formula & symmetry & system & method & remark & smallest-magnitude principal value of the ⁷Li hyperfine tensor [MHz] & ⁷Li principal hyperfine coupling constant of intermediate magnitude [MHz] & largest-magnitude principal value of the ⁷Li hyperfine tensor [MHz] \\
\hline
beta-Ga2O3 & C2/m & nearest-neighbor Ti_Ga–Li_Ga pair, charge +2, spin 3/2, on the Ga site with 4 O at a mean 1.84 Å and the Ga site with 6 O at a mean 2.00 Å, about Cs symmetry, nucleus: Li with 4 O at 1.84 to 1.93 Å, part of the defect, 1.93 Å from the atom with the most spin & HSE & the ground state is unsure & -2.74 & -2.82 & -4.99 \\